{"formula": "ordered Hf0.5Zr0.5O2", "sg": "No. 7", "case": "Sc(Hf)–H(i) complex, polar orthorhombic phase, Hf and Zr in alternate (001) planes, charge -1, spin 1/2, about C1 symmetry, nucleus: Zr with 7 O at 2.06 to 2.30 Å, with the most spin", "xc": "DD-PBE0 on HSE06 geometries", "remark": "not checked against measurements; this charge is never the stable one", "quadrupole interaction constant eQV_zz/h for zirconium-91 [MHz]": 29.1}
{"formula": "m-zirconium dioxide", "case": "F(O)–Y(Zr) complex, charge -1, spin 1/2, on the O site with 3 Zr at a mean 2.09 Å, about C1 symmetry, nucleus: Zr with 7 O at 2.05 to 2.30 Å, 3.31 Å from the atom with the most spin", "xc": "DD-PBE0 on HSE06 geometries", "remark": "not checked against measurements", "quadrupole interaction constant eQV_zz/h for zirconium-91 [MHz]": -21.3}